Si0.5Ge0.5(100) with each Si–Ge dimer capped by OH at Si and H at Ge, alternating sides along the row, etch step (*Ge)(*GeH)(*Si)Si(OH) + HCl(g) → (*Ge)(*GeH)SiCl(OH) + *SiH (HCl breaking the Si-Si back bond), Si site with initial bond lengths Si–O 1.66 Å, Si–Si 2.36 Å, Si–Ge 2.40 and 2.47 Å, cleavage of the 2.36 Å bond, 1.22 nm² surface cell
functional: HSE06-D3(BJ)//r2SCAN+rVV10
remark: its k-points omit Γ, so the gap may be too wide; one random arrangement of the alloy
calculated gap of the thin slab with its surface states (before the step): 1.89 eV
highest occupied level of the slab (before the step, relative to vacuum): -4.99 eV
lowest unoccupied level of the slab (before the step, relative to vacuum): -3.10 eV
calculated gap of the thin slab with its surface states (at the transition state): 1.79 eV
calculated gap of the thin slab with its surface states (with the products adsorbed): 2.06 eV

(OH + H)/GaN(10-10) (1 OH per top Ga site, 1 H per top N site), etch step *Ga + *NH2 + HF(g) → *Ga-F + NH3(g) (HF turning NH2 into NH3; once the site has reacted with 1 HF), A_cell = 0.99 nm²
functional: HSE06-D3(BJ)//r2SCAN+rVV10
remark: the saddle covers only a later part of the step
calculated gap of the thin slab with its surface states (at the transition state): 3.81 eV

(111) surface of silicon with every outermost atom terminated by a single hydrogen atom, etch step (*Si)Si(OH)3 + H2O(g) + NH3(g) → *SiH + NH3(g) + Si(OH)4(g) (H2O breaking the last Si-Si back bond, with NH3 as the proton's relay; once the site has reacted with 2 H2O), A_cell = 1.15 nm²
functional: HSE06-D3(BJ)//r2SCAN+rVV10
remark: its k-points omit Γ, so the gap may be too wide; may include the relief of strain in an etched pit
calculated gap of the thin slab with its surface states (after the step, with any gaseous product gone): 1.93 eV
highest occupied level of the slab (after the step, with any gaseous product gone, relative to vacuum): -5.30 eV
lowest unoccupied level of the slab (after the step, with any gaseous product gone, relative to vacuum): -3.37 eV

α-cristobalite SiO2(101) surface with 4.9 single silanols/nm², etch step (*O)3SiBr + HF(g) + H2O(g) → (*O)3SiF + HBr(g) + H2O(g) (HF replacing Br, with H2O as the proton's relay), A_cell = 1.63 nm²
functional: r2SCAN+rVV10
calculated gap of the thin slab with its surface states (before the step): 6.37 eV
calculated gap of the thin slab with its surface states (after the step, with any gaseous product gone): 6.67 eV

a-Si3N4 (4.3 F nm⁻², 4.3 NH nm⁻²), etch step (*N)SiF3 + HF(g) → *NH + SiF4(g) (HF breaking the last Si-N back bond; once the site has reacted with 2 HF), scission of the 1.67 Å bond at the Si with starting bonds Si-F 1.57, 1.58, 1.58 Å and Si-N 1.67 Å, in-plane cell area 1.16 nm²
functional: HSE06-D3(BJ)//r2SCAN+rVV10
remark: one patch of a glass that a learned potential made; one site of one small amorphous model; the surface is metastable, as it has a lower form
calculated gap of the thin slab with its surface states (before the step): 5.08 eV
highest occupied level of the slab (before the step, relative to vacuum): -6.86 eV
lowest unoccupied level of the slab (before the step, relative to vacuum): -1.79 eV

Ge(100)(2×1) with two H atoms per dimer (one on each Ge), etch step (*Ge)2(*GeH)GeH + HBr(g) → (*Ge)2GeHBr + *GeH2 (HBr breaking the Ge-Ge dimer bond), A_cell = 1.28 nm²
functional: HSE06-D3(BJ)//r2SCAN+rVV10
remark: its k-points omit Γ, so the gap may be too wide
calculated gap of the thin slab with its surface states (before the step): 1.74 eV
highest occupied level of the slab (before the step, relative to vacuum): -5.11 eV
lowest unoccupied level of the slab (before the step, relative to vacuum): -3.37 eV
calculated gap of the thin slab with its surface states (at the transition state): 1.69 eV
calculated gap of the thin slab with its surface states (with the products adsorbed): 1.85 eV

clean AlN(11-20), reaction GaCH3(g) → GaCH3* (adsorption of a growth species), 1.07 nm² cell
functional: HSE06-D3(BJ)//r2SCAN+rVV10
remark: its k-points omit Γ, so the gap may be too wide
calculated gap of the thin slab with its surface states (before adsorption): 4.75 eV
highest occupied level of the slab (before adsorption, relative to vacuum): -6.55 eV
lowest unoccupied level of the slab (before adsorption, relative to vacuum): -1.80 eV
calculated gap of the thin slab with its surface states (with the molecule adsorbed): 3.74 eV
highest occupied level of the slab (with the molecule adsorbed, relative to vacuum): -5.70 eV
lowest unoccupied level of the slab (with the molecule adsorbed, relative to vacuum): -1.97 eV

fluorinated α-Al2O3(0001), with 15.3 bridging F per nm², etch step *AlF3 + *O + HF(g) + H2O(g) → *AlF3-F + *O-H + H2O(g) (HF splitting its H-F bond over AlF3 and O, with H2O as the proton's relay), A_cell = 1.37 nm²
functional: HSE06-D3(BJ)//r2SCAN+rVV10
calculated gap of the thin slab with its surface states (before the step): 8.68 eV
highest occupied level of the slab (before the step, relative to vacuum): -10.2 eV
lowest unoccupied level of the slab (before the step, relative to vacuum): -1.52 eV

unfunctionalized a-InGaZnO4, reaction HfCl3* → HfCl2* + Cl* (further dissociation; following HfCl4 → HfCl3* + Cl*; the grafted Hf is bonded to three O of the surface), A_cell = 1.16 nm²
functional: HSE06-D3(BJ)//r2SCAN+rVV10
remark: one patch of a glass that a learned potential made; other bonds change too
calculated gap of the thin slab with its surface states (at the transition state): 3.08 eV
calculated gap of the thin slab with its surface states (with the products adsorbed): 3.09 eV